Task: estimate the PBE result for CoNi₃Cu₈ (space group Pm-3m) ((110) in-plane biaxial strain of -1.2%).
Answer: V/N 13.8 Å^3/atom